| formula | system | theory | remark | solute segregation energy, referenced to a substitutional site in bulk Mo (negative values favour segregation) [eV] |
|---|---|---|---|---|
| Ru-doped Σ5 (310)[001] symmetric tilt grain boundary of bcc Mo | substitutional at the most open Mo site, one solute per 0.78 nm² | r2SCAN | this method missed its lab check | -0.51 |